Simulation summary

orthorhombic Pt<sub>2</sub>CuZn (space group Pmm2)
functional: rSCAN
remark: doubtful: it includes the strain energy of another functional's geometry
enthalpy of formation: -0.32 eV/atom

BaCaN4 (space group C2)
functional: hybrid DFT (HSE06)
enthalpy of formation: -0.33 eV/atom

orthorhombic Sc<sub>4</sub>As<sub>3</sub>Se (space group Cmmm)
functional: rev-vdW-DF2
enthalpy of formation: -1.53 eV/atom

rhombohedral Ca<sub>2</sub>AuB (space group R3m)
functional: mBEEF
remark: doubtful: it includes the strain energy of another functional's geometry
enthalpy of formation: -0.16 eV/atom

orthorhombic RhNiAl<sub>2</sub> (space group Cmmm)
functional: DFT (PBEsol)
enthalpy of formation: -0.84 eV/atom

La4Sb2S3 (space group P-3m1)
functional: HSE06+D3(BJ)
enthalpy of formation: -1.93 eV/atom

Ti3MoRu2 (space group Cmmm)
functional: DFT-LDA
remark: doubtful: it includes the strain energy of another functional's geometry
enthalpy of formation: -0.53 eV/atom

ZrTaSi (space group P-62m)
functional: MACE-MPA-0 (machine-learned potential)
enthalpy of formation: -0.70 eV/atom

tetragonal Al<sub>3</sub>PAs<sub>2</sub> (space group I-4m2)
functional: DFT (PBEsol)
enthalpy of formation: -0.48 eV/atom

Mo3Bi (space group Pm-3n)
functional: DFT (r2SCAN)
enthalpy of formation: 0.53 eV/atom

tetragonal Ba<sub>2</sub>HgP<sub>2</sub> (space group I4/mmm)
functional: LAK
enthalpy of formation: -0.91 eV/atom

MgPd2Cu (space group P4/mmm)
functional: OFR2
enthalpy of formation: -0.43 eV/atom

Ba4Ag2AsP (space group P2/m)
functional: DFT (PBEsol)
enthalpy of formation: -0.62 eV/atom

monoclinic ordered Sr<sub>0.5</sub>Ca<sub>0.5</sub>Mg<sub>2</sub>PAs (space group Cm)
functional: MS1
enthalpy of formation: -1.04 eV/atom

Ir3CuAl4 (space group P4/mmm)
functional: DFT (PBEsol)
enthalpy of formation: -0.75 eV/atom

YCuSe2 (space group P2/m)
functional: r2SCAN+D3(BJ)
enthalpy of formation: -1.43 eV/atom

cubic LaYCuZn (space group F-43m)
functional: DFT (PBEsol)
enthalpy of formation: -0.19 eV/atom

cubic ordered PdIn<sub>0.5</sub>Al<sub>0.5</sub> (space group Fm-3m)
functional: DFT-LDA
enthalpy of formation: -0.67 eV/atom

orthorhombic GeV<sub>3</sub>C<sub>3</sub>Sn (space group Amm2)
functional: hybrid DFT (HSE06)
enthalpy of formation: 0.40 eV/atom

tetragonal ZrTiCu (space group P4/nmm)
functional: vdW-DF2
enthalpy of formation: -0.12 eV/atom

rhombohedral Sr<sub>2</sub>Zn<sub>3</sub>Ge (space group R-3m)
functional: DFT (PBEsol)
enthalpy of formation: -0.27 eV/atom

rhombohedral In<sub>2</sub>Ga<sub>5</sub>Sb<sub>7</sub> (space group R3m)
functional: AM05
remark: doubtful: it includes the strain energy of another functional's geometry
enthalpy of formation: -0.10 eV/atom

tetragonal ZrTiPd (space group P4/mmm)
functional: SevenNet-l3i5 (machine-learned potential)
enthalpy of formation: -0.48 eV/atom

trigonal Rh<sub>2</sub>In<sub>2</sub>Sn (space group P-3m1)
functional: rSCAN
remark: doubtful: it includes the strain energy of another functional's geometry
enthalpy of formation: -0.47 eV/atom